Computed values

At the r2SCAN level, Co5NiGe3Si3 (space group Imm2) shows a net magnetic moment μ of 0.31 μ_B/atom. According to PET-OMat-S (machine-learned potential), Li₂Cr₃SeO₈ (space group #166) has a volume per atom of 10.8 Å^3/atom.